pristine monoclinic WO3(001), etch step Cl2(g) → Cl (on 1 O) + Cl (on 1 W) (Cl2 breaking its Cl-Cl bond), 1.08 nm² cell by r²SCAN+rVV10 → Bader atomic charge of the reacting tungsten atom in the transition-state structure 3.13 e, Bader atomic charge of the reacting oxygen atom in the transition-state structure -0.78 e